First-principles data

trigonal PbSiP (space group P-3m1) by r2SCAN → root-mean-square Fermi velocity 8.54 10⁵ m/s, difference between the highest and the lowest plasma frequency in r2SCAN 4.38 eV
orthorhombic Sc₂Cr₃O₁₂ (space group Pbcn) by r2SCAN → calculated band gap 2.85 eV
cubic Ca₃AsCl₃ (space group Pm-3m) by r2SCANh → volume 27.1 Å³ per atom
tetragonal CaLaIn₂ (space group I4/mmm) by PBEsol with the coupling to phonons → Sommerfeld coefficient γ 6.06 mJ/(mol K²)